First-principles data

r2SCAN, with a whole hole gives Ni2Pd4Cu3 (space group I4/mmm, no. 139) (element: Ni, hole: whole) (remark: may be 1 to 2 eV off in a magnet with no gap) a first inflection of the Ni K edge with a whole hole of 8340.2 eV, a first peak of the Ni K edge with a whole hole of 8358.6 eV and a tallest peak of the Ni K edge with a whole hole of 8358.6 eV.